Within transition-state theory on ωB97M-V//r2SCAN+rVV10, bis(cyclopentadienyl)dimethylhafnium adsorbed on a full inhibitor layer of (dimethylamino)trimethylsilane (bound by SiMe3(NMe2) + H* → SiC3H9* + C2H7N; 2.5 per nm²), less one molecule per cell, on amorphous HfO2 with 6.7 OH per nm² (1.19 nm² cell, gas at 10 Pa) (remark: not checked against measurements; one patch of a glass that a learned potential made; with estimated vibrations) is found to have a log10(equilibrium coverage) of the molecularly adsorbed species at 250 °C, as a fraction of sites and with reactions neglected of -2.8. The reaction EtSH → SEt* + H* (by S-H scission; EtSH = ethanethiol) on bare Mo(110) (1.12 nm² cell) was studied in rev-vdW-DF2//r2SCAN+rVV10 (remark: not checked against measurements), where its E(adsorbed products) − E(separated reactants) equals -3.30 eV. Ni-site Mo in amorphous Ni$_{55}$W$_{45}$ (mean over sites) was studied in RPBE on r2SCAN geometries (remark: not checked against measurements; a learned potential made the glass; only 1 site gave a value; sites were chosen for an easy hop of the host's atom), where its migration barrier into a neighboring Ni vacancy equals 0.17 eV. Within transition-state theory on r2SCAN+rVV10, the reaction O-H* + Ru(tmm)(CO)3 → O-Ru(CO)3(tmm·H)* (Ru(tmm)(CO)3 = tricarbonyl(trimethylenemethane)ruthenium) at a full inhibitor layer of butylphosphonic acid (bound by BuPO3H2 + OH* → PC4H10O3* + H2O; 3.4 per nm²) on amorphous SiO$_{2}$ with 4.1 OH/nm² (1.45 nm² cell, gas at 10 Pa) (remark: not checked against measurements; a structure isn't fully relaxed; from a constrained structure, not a true saddle; one patch of a glass that a learned potential made; the final products' energy is unknown; the slab has a lower form; with estimated vibrations) is found to have a log₁₀ of the net reaction rate per surface site (s⁻¹) at 150 °C, side reactions ignored of -36.6, a log₁₀ of the net reaction rate per surface site (s⁻¹) at 250 °C, side reactions ignored of -30.0 and a log₁₀ of the net reaction rate per surface site (s⁻¹) at 350 °C, side reactions ignored of -25.4. the reaction of surface-bound Ti(CH$_{3}$)$_{2}$ with one hydrogen adatom to yield Ti(CH$_{3}$) and CH$_{4}$, both adsorbed, on the Si-terminated (210) face of TiSi (b axis shortest, a axis longest) was studied in harmonic transition-state theory on rev-vdW-DF2 (remark: this method missed its lab check on barriers; the saddle is only one stage's, and another may be higher; a lower minimum lies just before the saddle; DFT didn't follow the whole path), where its lg(k$_{f}$/s⁻¹) at 200 °C, site-normalised, unit coverages equals 5.3, its lg(k$_{f}$/s⁻¹) at 300 °C, site-normalised, unit coverages equals 6.7 and its lg(k$_{f}$/s⁻¹) at 400 °C, site-normalised, unit coverages equals 7.6. Within r2SCAN+rVV10, the reaction Si-N + H2 → Si-H + H-N of one molecule with one Si-N bond in a-SiBCN containing 8 at.% H (Si$_{28}$B$_{24}$N$_{54}$C$_{8}$H$_{10}$ cell) (at one 1.77 Å bond picked as typical, with the attacked Si bonded to 4 N, and the leaving N to 1 B and 2 Si at angles of 110° and 130° to the bond) (remark: the glass is a bond-switching model; other bonds change too; this glass's gap and easiest reactions may be those of defects; the attacked bond doesn't fully break) is found to have a change in zero-point energy on reaction (from the free molecule and the empty glass) of 0.37 eV. Within DFT-r2SCAN, a freestanding nanowire (growth direction [100], diameter 0.82 nm) of intermetallic RuAl in Pm$\bar{3}$m (12 atoms per repeat, as Al6Ru6) (remark: this method missed its lab check on elements' work functions; magnetic here, unlike the bulk, perhaps spuriously) is found to have a workfunction ϕ of 4.34 eV. Al at the Σ19 (331)[1-10] symmetric tilt grain boundary in fcc Cu (one solute atom per 1.11 nm²) was studied in DFT-r2SCAN (remark: only its sign was checked against measurements), where its free-surface minus interface segregation energy per solute atom (Rice-Wang, negative = embrittling), with the most stable site on either fracture surface equals -0.04 eV and its ΔW$_{sep}$ (solute at its lowest-energy fracture-surface site) equals -0.01 J/m². Within r2SCAN ΔSCF on r2SCAN+rVV10 geometries, a surface Co atom (bonded to H and 7 Si; 0.5 Å below the adsorbate-free surface's top heavy atom) beside reacted SiHMe3 (split into C3H9Si (on Co) and H (on Co and Si)) on bare CoSi2(111), ending in a Si-Co-Si trilayer (coverage 0.91 per nm²) (remark: its lab check passed, but had no case like this; other products may be lower) is found to have a cobalt 2p3/2 core-electron binding energy shift (ΔCEBE) from the same level in the substrate of -0.10 eV, a Co 2p3/2 BE shift from the substrate line (initial-state part only) of 0.05 eV and a relaxation contribution to the Co 2p3/2 chemical shift with respect to the substrate peak of -0.15 eV. Within DFT-HSE06, the iridium interstitial in zincblende GaAs in F$\bar{4}$3m (net spin 2 μB at charge +1 and 1 μB at charge 0, in a metastable form at charge +1) (remark: the spin is unsure) is found to have a mass-weighted displacement ΔQ between charge states +1 and 0 of 4.99 amu^½ Å and a maximum atomic displacement between charge states +1 and 0 of 0.29 angstrom. Within r2SCAN-D4//ωB97X-D3(BJ), gaseous RuHCl3 (remark: a ground state's spin is unsure) is found to have a singlet–triplet gap (E$_{T}$ − E$_{S}$) of -6.3 kJ/mol. Within rev-vdW-DF2, SiH3N(CH3)2 adsorbed on Ni-terminated δ-Ni2Si(100) (axes b < a < c) precovered with 1.3 iPr-amd per nm² (1.57 nm² cell, iPr-amd: N,N'-diisopropylacetamidinate) (remark: the surface itself rearranges; the layer rearranges into a higher form than its reference, and a lower one may exist) is found to have a net Bader charge of the adsorbate of 0.00 e, a change in surface work function after adsorption of 0.21 eV and an ω$_{max}$ of the adsorbate (harmonic) of 3022 cm⁻¹. the K–Br pair (neutral atoms, isolated) (lowest electronic state found, head-on collision, by centre-of-mass energy) was studied in scalar-relativistic ωB97M-V (remark: not checked against measurements), where its minimum internuclear distance at a collision energy of 1000 eV equals 0.537 angstrom and its minimum internuclear distance at a collision energy of 3000 eV equals 0.3647 angstrom. the reaction Si2H6* → SiH3SiH2* + H* on Si-terminated ZrSi2(021) (axes c < a < b) was studied in rev-vdW-DF2, where its silicon-hydrogen distance in the activated complex (bond being broken) equals 1.78 angstrom, its ν$_{imag}$ of the transition state (magnitude, slab frozen) equals 231 cm⁻¹, its net Bader charge on the adsorbate in the activated complex equals -0.44 e and its E$_{ZPE}$(TS) − E$_{ZPE}$(IS) equals -0.07 eV. Within ωB97M-V/C-PCM//B3LYP-D4, the aq. reaction producing HCl + GeH$_{2}$(SiH$_{3}$)(OSiH$_{3}$) from HOCl + GeH$_{2}$(SiH$_{3}$)$_{2}$ (undissociated molecules at 1 mol/L in pure water, no explicit solvent) (remark: checked against only a few measurements) is found to have a Δ$_{r}$G(25 °C) of -334.5 kJ/mol. the reaction SiBr(g) → Si(g) + Br(g) was studied in PBE0-D3(BJ)//ωB97X-D3(BJ) (remark: not checked against measurements), where its bond strength (BDE, 0 K) equals 3.80 eV.